{"formula": "TiNbGe2(010)", "sg": "Cmmm", "case": "9.4 Å thin film", "xc": "MACE-MPA-0 (machine-learned potential)", "specific surface energy [J/m²]": 0.99}